First-principles data

When hexagonal Ta$_{3}$Al$_{3}$C$_{5}$ [No. 194] is calculated with r²SCAN (remark: doubtful: it includes the strain energy of another functional's geometry), the E$_{f}$ is -0.42 eV/atom.
We ran GGA-PBE on cubic TiMoCo$_{4}$ [No. 216] and found that its ρ is 8.704 g/cc, its average distance from each atom to its closest neighbor is 2.468 Å, its unit-cell edge length a is 6.617 Å and its average nearest-neighbor distance at the 16-coordinate Mo site is 2.774 Å.
When hexagonal TiC [No. 186] is calculated with DFT-LDA, the ρ is 4.420 g/cc, the average distance from each atom to its closest neighbor is 2.008 Å, the unit-cell edge length a is 3.502 Å, the c-axis length is 8.472 Å and the average nearest-neighbor distance at the 4-coordinate Ti site is 2.053 Å. As measured, TiC (face-centred cubic, Fm-3m) has a density of 4.93 g/cm³ (298 K).
When AuCuAl2O4 [P-6m2] is calculated with GGA-PBE, the calculated energy gap is 1.01 eV.
We ran GGA-PBEsol on orthorhombic Ni$_{4}$GeSi [No. 26] and found that its unit-cell edge length a is 3.742 Å, its b-axis lattice constant is 7.108 Å, its c-axis length is 4.984 Å, its ρ is 8.404 g/cc, its average distance from each atom to its closest neighbor is 2.319 Å and its d$_{min}$(Si–first shell) is 2.279 Å.
When CSi3O8 [C2/m] is calculated with GGA-PBE, the lowest zone-centre optic mode frequency (negative when imaginary) is -431.0 cm⁻¹ and the average high-frequency dielectric constant is 4.269.
When FeCoNi [Imm2] (-2% uniaxial strain along [100]) is calculated with MEAM (force field), the strain energy per atom is 2.971 meV/atom and the stress along the uniaxial loading direction (positive for tension) is -4.333 GPa.
When B2 RbI (-1% biaxial strain in the (001) plane) is calculated with GGA-PBEsol, the strain energy per atom is 1.105 meV/atom and the average in-plane stress (tensile positive) is -0.352 GPa.
We ran GGA-PBEsol on cubic CuBr [No. 225] (remark: doubtful: the gap is so narrow that the bands may be crossed or inverted) and found that its calculated minimum direct band gap is 1.431 eV. In experiments on CuBr (sphalerite, F-43m), the band gap is 2.96 eV (298 K).
We ran GGA-PBEsol on monoclinic CoNiAl$_{2}$ [No. 6] (+1.6% biaxial strain in the (001) plane, other dimensions held) and found that its net magnetic moment μ is 0.08 Bohr magnetons per atom.
When AlB2N2P [Cm] is calculated with PBE+D3(BJ), the volume per atom is 12.6 Å^3/atom.
We ran GGA-PBE on orthorhombic PtNiSi$_{2}$ [No. 26] (-2.4% biaxial strain in the (100) plane) and found that its D(E) averaged from about 0.2 eV below to about 0.2 eV above E$_{F}$ is 0.235 states/eV per atom, its strain energy per atom is 11.84 meV/atom and its average in-plane stress (tensile positive) is -5.983 GPa.